Computed values

With DFT (r2SCAN), we obtain for Ba3In2Ga3 in P6_3/mmc, No. 194 a calculated E_g of 0.0 eV.
Calculations on Cs2YP2S7 in C2, No. 5 with hybrid DFT (HSE06) yield a calculated E_g of 3.3 eV.
Calculations on BaPtZnIn2 in P4/nmm, No. 129 with DFT (r2SCAN) yield a calculated E_g of 0.0 eV.
Calculations on Zr2B in C2/m with DFT (r2SCAN) yield a calculated E_g of 0.0 eV.
Calculations on NaPu(HF2)2F2 in P21/c with hybrid DFT (HSE06) yield a calculated E_g of 3.8 eV.
Calculations on Li2BaZrF8 in I-4, No. 82 with hybrid DFT (HSE06) yield a calculated E_g of 8.3 eV.
Calculations on K3Y2NpTe6 in C2/m, No. 12 with r2SCAN+rVV10 yield a calculated E_g of 1.0 eV.
With hybrid DFT (HSE06), we obtain for LiCuCoF6 in P4_2nm, No. 102 a calculated E_g of 2.9 eV.